HSE06 on r²SCAN+rVV10 geometries predicts that zinc blende Al0.67Sc0.33N with Mg on 8.33% of the cation sites and Si on 8.33% of the cation sites (stress-free, one quasi-random Al24Sc16Si4Mg4N48 cell) (remark: not checked against measurements) has a ΔE_v relative to wurtzite (anion alignment) of 0.00 eV and a conduction band minimum relative to that of the wurtzite phase, anion-aligned of -0.47 eV. harmonic transition-state theory on RPBE//rev-vdW-DF2 gives the reaction Ru(cymene)(tmm)* → Ru(cyclo[C(CH(CH3)2)CHCHC(CH2)CHCH])(tmm)* + H* on Ru(0001) precovered with 7.5 O per nm² (1.59 nm² cell, cymene: p-cymene, tmm: trimethylenemethane) (remark: the barrier may be too high, as the path starts above the reactants' lowest state; any barrier to entering the layer is left out; may be too fast, as any rise to the separated fragments isn't counted) a log10 of the reactive sticking coefficient at 300 °C, neglecting site blocking by the layer of -24.2. HSE06 predicts that the Hf-Fe pair (HfGa–FeGa) in monoclinic gallium oxide (ground-state configuration in each charge state) (remark: not checked against measurements) has a relaxation volume in charge state 0 of 12.5 Å³. HSE06 ΔSCF on r²SCAN geometries gives the Y-Ca pair (YAl–CaAl) in alpha-alumina (charge -1, atom: Y with 9 O at 2.04 to 3.07 Å, part of the defect) (remark: such values missed their lab check, which had only other elements) a ΔE_B(Y 3d) relative to Y_Al (q = 0) of -0.46 eV. PBEsol + non-self-consistent spin-orbit coupling on rescaled r²SCAN geometries predicts that a free-standing (100) slab, 0.75 nm thick, of AlOs in Pm3̄m (5 atomic layers, Al-terminated on both sides, T = 300 K, transport along [011]) (remark: not checked against measurements) has a ballistic Landauer conductance per unit width at μ − E_F = -0.2 eV of 6.90 G₀/nm, a ballistic Landauer conductance per unit width at μ − E_F = -0.1 eV of 5.75 G₀/nm, a ballistic Landauer conductance per unit width at μ − E_F = +0.1 eV of 4.74 G₀/nm and a ballistic Landauer conductance per unit width at μ − E_F = +0.2 eV of 4.13 G₀/nm. PBEsol on HSE06 geometries predicts that a Pd-on-Zr substitution (PdZr) in baddeleyite (zirconia) (charge +1, spin 1/2, about C1 symmetry, nucleus: Zr with 7 O at 2.04 to 2.30 Å, 4.78 Å from the atom with the most spin) (remark: hardly checked against measurements for such a metal; a lower, rearranged state exists; the isotropic part lacks core polarization) has a ⁹¹Zr dipolar hyperfine term T (A∥ = a_iso + 2T) of -0.66 MHz. HSE06 predicts that B on Si's site next to Hf on Si's site in α-quartz SiO2 in P3221 (in its lowest form at each charge) (remark: the supercell may bias an open shell's anisotropy; not checked against measurements) has a lowest principal elastic dipole moment at charge 0 (positive sign: defect expands the lattice) of -4.2 eV, a second-largest principal component of the elastic dipole tensor for charge state 0 (positive if the defect expands the lattice) of 2.7 eV and an elastic dipole tensor, max. principal value (q = 0, > 0 for expansion) of 6.3 eV. ωB97M-V/SMD//B3LYP-D4 with 12 explicit outer waters gives the aqueous species TaOF₂(OH)₂(H₂O)⁻ (octahedral, spin multiplicity 1) a total charge on the outer waters from IAO population analysis of -0.13 e. r²SCAN with half a core hole predicts that an O atom (neighbours Ga at 1.84 Å (which has 4 O), Ga at 1.87 Å (4 O), Ga at 1.88 Å (4 O); 2.55 Å from the defect) at an O vacancy (charge 0; the missing O was bonded to 3 Ga; nearest metals Ga at 1.4 Å, Ga at 1.7 Å, Ga at 2.4 Å, Ga at 3.5 Å and In at 3.6 Å) in amorphous In-Ga-Zn oxide (In:Ga:Zn = 1:4:1) (remark: such values missed their lab check; a learned potential made the glass) has a chemical shift of the O K absorption edge onset vs. the same atom with the defect absent of -0.39 eV and a centre-of-gravity shift of the O K-edge absorption spectrum with respect to the same atom in the defect-free cell of -0.40 eV. r²SCAN gives cubic rocksalt (B1) Zn₀.₆₇Mg₀.₃₃O with 16.7% calcium substitution on the cation sublattice (unstressed, disorder represented by a single Zn₂₄Mg₁₆Ca₈O₄₈ quasirandom cell) (remark: not checked against measurements) a lattice parameter a of 4.346 Å. HSE06 ΔSCF predicts that a C atom (bonded to 1 H at 1.08 Å and 3 Si at 1.89 to 2.13 Å; 3.1 Å from the defect's centre; 0.5 Å into the amorphous SiO2 from the interface at the Si face (0001) of 4H-SiC) at interstitial H (charge -1; 0.6 Å into the amorphous SiO2 from the interface at the Si face (0001) of 4H-SiC) in a stack of SiO₂/4H-SiC stack with (0001) and (000-1) interfaces (remark: atoms' shifts narrowly missed their lab check; one small model of the interface; atoms move off their sites) has an E_B(C 1s, with defect) − E_B(C 1s, same atom without defect) of -1.86 eV. rev-vdW-DF2 gives a single Zn adatom on bare β-Si3N4(0001) (remark: the same calculation in r2SCAN+rVV10 missed its lab check on barriers; the adatom is metastable, as it's lower once it enters or rearranges the surface; it may sink or react before it hops; it lies within the top layers, so is no ordinary adatom; the surface is metastable, as it has a lower form) an activation energy for adatom hopping along the easiest direction of 1.212 eV. r²SCAN predicts that an O atom (bonded to 1 In and 3 Zn at 1.97 to 2.11 Å) in amorphous In-Zn-O with In:Zn = 2:1 (sample 4, generated by quenching, no defect introduced) (remark: such values missed their lab check; a learned potential made the glass) has an electric quadrupole coupling constant C_Q of the O-17 nucleus of 2.18 MHz and a quadrupolar asymmetry parameter η_Q of 0.71. ωB97X-D3(BJ) gives the saddle point for the gas-phase B(CH₃)₃ + CH₃OH → B(CH₃)₂(OCH₃) + CH₄ protonolysis reaction (along the singlet reaction coordinate) a d(H–C) of the forming bond of 1.39 Å and a Mayer bond order between the bond-forming H and C atoms of 0.41. r²SCAN on r²SCAN+rVV10 geometries predicts that a C atom (bonded to 3 H and C; one of 6 alike) of intact adsorbed SiH2(NHtBu)2 on bare Cu(111) (coverage 0.67 per nm²) (remark: the hole is probably overscreened in this small cell; a charge-transfer final state, so the main line may lie higher) has a Bader charge of C with the core hole (hole charge included) of -1.10 e and a ΔN_Bader of the adsorbate (core-hole state minus ground state, overestimates charge transfer) of 0.49. PBE0-D3(BJ) on r²SCAN+rVV10 geometries predicts that the reaction Si-OH + H2S → Si-SH + H2O of one molecule with one Si-OH bond in Si₃₆O₇₅H₆ model of amorphous SiO₂ with a 1:6 OH-to-Si ratio (at one 1.61 Å bond selected for a low transition-state energy, attacked Si coordinated by 4 O, leaving O by 1 H and 1 Si, Si–O–H angle 119°) (remark: the same calculation in r2SCAN+rVV10 missed its lab check on reaction energies; the glass is a bond-switching model) has an overall reaction energy from the separated molecule and glass to the reacted glass and gaseous by-product (negative if exothermic) of 0.49 eV.